[r²SCAN] wurtzite Si0.5Ge0.5 [P6_3mc]: ΔH_f = 0.04 eV/atom
[PBE+U] intermetallic Be2EuSm4Zn3 [P4/mmm]: ΔH_f = -0.07 eV/atom
[GGA-PBE] BiSbSe3, nanosheet (remark: doubtful: it includes the strain energy of another functional's geometry): ΔH_f = -0.30 eV/atom
[LDA] ordered In0.5Ga0.5N [P3m1]: ΔH_f = -0.43 eV/atom
[PET-OMAD-S (machine-learned potential)] Ge2InSb3Te4Se4 [Cm]: ΔH_f = -0.12 eV/atom
[GGA-PBEsol] Zr2N2O [I4/mmm]: ΔH_f = -2.23 eV/atom
[GGA-PBE] fluorite SiO2: ΔH_f = -1.52 eV/atom [experiment: SiO2 (α quartz, P3121): formation enthalpy -3.15 eV/atom (298.15 K)]
[GGA-PBEsol] Zn6S3SeTe2 [Pmm2]: ΔH_f = -0.61 eV/atom
[r²SCAN] barium calcium tungsten sulfide (Ba2CaWS6) [I4/m] (remark: doubtful: it includes the strain energy of another functional's geometry): ΔH_f = -1.62 eV/atom
[r2SCAN+D4] LiBaLaTeO6 [F-43m]: ΔH_f = -2.61 eV/atom
[r²SCAN] HfSnSe4 [P2/m] (remark: doubtful: it includes the strain energy of another functional's geometry): ΔH_f = -0.93 eV/atom
[GGA-PBE] Sn3S4Se2 [P-3m1] (remark: doubtful: it includes the strain energy of another functional's geometry): ΔH_f = -0.28 eV/atom
[GGA-PBEsol] MoMnB8 [P2/m]: ΔH_f = -0.24 eV/atom
[GGA-PBE] ordered Sn0.125Ge0.875 [I-42m]: ΔH_f = 0.02 eV/atom
[r²SCAN] zinc indium oxide (ZnIn2O4) [I4/mmm] (remark: doubtful: it includes the strain energy of another functional's geometry): ΔH_f = -1.27 eV/atom
[optB88-vdW] niobium tungsten molybdenum sulfide (NbW2MoS8) [P3m1]: ΔH_f = -1.09 eV/atom